| Formula | Symmetry | Functional | Result |
|---|---|---|---|
| Ca4IrCu | C2/c | r2SCAN | interband ε2 (3 eV) 5.9; interband ε2 (5 eV) 3.8 |
| UCuSb2 | P21/m | r2SCAN | volume 23.4 Å³ per atom |
| wurtzite BN | - | r2SCAN | mean Bader basin volume (B) 1.5 Å³; mean Bader basin volume (N) 10.3 Å³ |
| Li3PmY2S6 | C2/m | r2SCAN | field gradient Vzz (Y) 0.82 ×10²¹ V/m²; field gradient's asymmetry (Y) 0.07 |